Calculated properties

Within r²SCAN+rVV10 with the gap of HSE06, with independent particles, AgInTeSe [I212121] is found to have a film's extinction coefficient k at 248 nm of 1.55 and a film's refractive index n at 248 nm of 2.73.
Within r²SCAN+rVV10 with the gap of HSE06, with independent particles, Bi14O14(TeO3)4TeSe2 [Fmm2] is found to have a film's extinction coefficient k at 248 nm of 1.65 and a film's refractive index n at 248 nm of 2.86.